With HSE06 hybrid DFT, we obtain for Rb3Cu2CdCl9 (space group P-3m1) a computed minimum direct energy gap of 0.76 eV. With HSE06 hybrid DFT, we obtain for Li2PrDyO2Se2 (space group P4mm) (remark: 4f levels left out) a computed minimum direct energy gap of 3.48 eV. With HSE06 hybrid DFT, we obtain for C6H16Cu2N2O12 (space group P-1) a computed minimum direct energy gap of 4.43 eV. Calculations on BaHfSe3 (space group C222_1) with HSE06 hybrid DFT yield a computed minimum direct energy gap of 0.21 eV, a computed E_g (with SOC) of 0.23 eV and a computed spin-orbit-corrected direct band-gap energy of 0.23 eV. With r2SCAN meta-GGA, we obtain for Sc3O3Se (space group R-3) a computed minimum direct energy gap of 0.88 eV. With HSE06 hybrid DFT, we obtain for Na2GaCrO4 (space group P2/m) a computed minimum direct energy gap of 4.99 eV. With HSE06 hybrid DFT, we obtain for InAl2CrSe6 (space group C2/c) a computed minimum direct energy gap of 1.63 eV. With HSE06 hybrid DFT, we obtain for Na2AgBi (space group Cmcm) a computed minimum direct energy gap of 1.02 eV, a computed E_g (with SOC) of 0.61 eV and a computed spin-orbit-corrected direct band-gap energy of 0.66 eV. With HSE06 hybrid DFT, we obtain for RuBiSb (space group P2_1/c) a computed minimum direct energy gap of 0.59 eV, a computed E_g (with SOC) of 0.44 eV and a computed spin-orbit-corrected direct band-gap energy of 0.69 eV. With r2SCAN+rVV10, we obtain for CsHoMgCl6 (space group P312) (remark: 4f levels left out) a computed minimum direct energy gap of 6.01 eV. Calculations on Pb2B2S5 (space group P41212) with r2SCAN meta-GGA yield a computed minimum direct energy gap of 2.04 eV and a computed E_g (with SOC) of 1.58 eV. Calculations on CsRbPbF6 (space group P312) with HSE06 hybrid DFT yield a computed minimum direct energy gap of 5.86 eV, a computed E_g (with SOC) of 5.81 eV and a computed spin-orbit-corrected direct band-gap energy of 5.84 eV. Calculations on Li2BaPu2O7 (space group I4/mmm) with r2SCAN meta-GGA yield a computed minimum direct energy gap of 1.05 eV and a computed E_g (with SOC) of 0.92 eV. Calculations on Tl3PO3S (space group P6_3) with HSE06 hybrid DFT yield a computed minimum direct energy gap of 3.26 eV, a computed E_g (with SOC) of 2.92 eV and a computed spin-orbit-corrected direct band-gap energy of 3.08 eV. Calculations on Li3CrCl6 (space group R-3) with HSE06 hybrid DFT yield a computed minimum direct energy gap of 4.19 eV. Calculations on Rb3Y2(BO3)3 (space group Pna2_1) with HSE06 hybrid DFT yield a computed minimum direct energy gap of 6.01 eV and a computed E_g (with SOC) of 5.96 eV. Calculations on PaOI2 (space group R3m) with HSE06 hybrid DFT yield a computed minimum direct energy gap of 1.82 eV. With HSE06 hybrid DFT, we obtain for CsK2F3 (space group P-3m1) a computed minimum direct energy gap of 7.91 eV and a computed E_g (with SOC) of 7.85 eV. Calculations on Ag6V2O5(AsO4)2 (space group C2/c) with HSE06 hybrid DFT yield a computed minimum direct energy gap of 2.65 eV and a computed E_g (with SOC) of 2.62 eV. With HSE06 hybrid DFT, we obtain for MgMnO3 (space group Pnma) a computed minimum direct energy gap of 2.72 eV. With HSE06 hybrid DFT, we obtain for SrZnPdF6 (space group P312) a computed minimum direct energy gap of 4.66 eV. Calculations on Bi2SF4 (space group P4_2/mnm) with r2SCAN meta-GGA yield a computed minimum direct energy gap of 2.10 eV and a computed E_g (with SOC) of 1.08 eV. With r2SCAN meta-GGA, we obtain for RbInH4 (space group I41/a) a computed minimum direct energy gap of 4.85 eV. With HSE06 hybrid DFT, we obtain for K3Mg2CdF9 (space group P-3m1) a computed minimum direct energy gap of 7.74 eV and a computed E_g (with SOC) of 7.67 eV. With HSE06 hybrid DFT, we obtain for CaYGa3O7 (space group Cmm2) a computed minimum direct energy gap of 4.95 eV and a computed E_g (with SOC) of 4.95 eV. With r2SCAN+rVV10, we obtain for LiTl2YBr6 (space group P21/c) a computed minimum direct energy gap of 4.11 eV and a computed E_g (with SOC) of 3.62 eV. With HSE06 hybrid DFT, we obtain for NaInGe2O6 pyroxene a computed minimum direct energy gap of 4.58 eV and a computed E_g (with SOC) of 4.37 eV. With GW (G0W0 from HSE06), we obtain for ordered Hg0.5Cd0.5Se (space group Pmn2_1) a computed minimum direct energy gap of 0.84 eV, a QP weight at the VBM of 0.73, a quasiparticle renormalization factor Z at the CBM of 0.76, a computed E_g (with SOC) of 0.76 eV and a computed spin-orbit-corrected direct band-gap energy of 0.76 eV. With HSE06 hybrid DFT, we obtain for K2AgAuF6 (space group I4/mmm) a computed minimum direct energy gap of 1.10 eV, a computed E_g (with SOC) of 1.01 eV and a computed spin-orbit-corrected direct band-gap energy of 1.15 eV. Calculations on K2Tl3PuO6 (space group C2/m) with HSE06 hybrid DFT yield a computed minimum direct energy gap of 2.13 eV. With r2SCAN+rVV10, we obtain for C32H20Cu2Mo4N4O17 (space group P-1) a computed minimum direct energy gap of 1.85 eV. With r2SCAN+rVV10, we obtain for K2ZrS4 (space group Pbca) a computed minimum direct energy gap of 2.22 eV.